First-principles data

Q: What does transition-state theory on rev-vdW-DF2//r²SCAN+rVV10 (no better than guessing on published processes) give for the initial uptake of RuO4 after the inhibitor 1,2,4-triazole (100 Pa; a full layer wherever it stays) on bare Ru(0001) versus amorphous SiO2 with 4.1 OH per nm² (precursor at 10 Pa) (remark: this method missed its lab check on sticking probabilities; first steps on ideal surfaces, not a film's selectivity; one patch of a glass that a learned potential made; the limits are for a further step that takes 1 s or no time; the slab has a lower form; this approach missed its lab check on selectivity; uptake on Ru(0001) may be too high)?
A: The log10 uptake-rate ratio, Ru(0001) over SiO$_2$, at 150 °C (lower bound) is 12.2, the log10 uptake-rate ratio, Ru(0001) over SiO$_2$, at 250 °C (lower bound) is 10.7, the log10 uptake-rate ratio, Ru(0001) over SiO$_2$, at 350 °C (lower bound) is 9.6, the upper limit of log10(R_Ru(0001)/R_SiO$_2$) for uptake at 150 °C is 24.7, the upper limit of log10(R_Ru(0001)/R_SiO$_2$) for uptake at 250 °C is 23.1 and the upper limit of log10(R_Ru(0001)/R_SiO$_2$) for uptake at 350 °C is 21.9.